Q: What does r²SCAN give for a substitutional Te impurity in diamond (C) (remark: this charge state isn't settled)?
A: The Bader charge on Te for defect charge state q = +2 is 2.12 e, the Bader charge on Te for defect charge state q = +1 is 1.92 e and the Bader charge on Te for defect charge state q = -1 is 2.18 e.

Task: estimate the r²SCAN result for Te on As's site in zinc-blende AlAs (F-43m).
Answer: Bader charge on Te for defect charge state q = +1 -1.49 e